Computed values

Formula  Symmetry  System  Theory  Remark  ¹³⁹La isotropic hyperfine coupling constant [MHz]  Lanthanum-139 axial hyperfine parameter b (with A∥ = a + 2b) [MHz]
hexagonal La2O3  P-3m1  Sc on La's site, charge -1, spin 1/2, about Cs symmetry, nucleus: La with 7 O at 2.36 to 2.87 Å, 3.8 Å from the atom with the most spin, mean of 2 alike  r2SCAN on HSE06 geometries  hardly checked against measurements for such a metal; the cell is far too small for this state; the orbital term is left out, and may be large; the isotropic part lacks core polarization  -6.30  3.42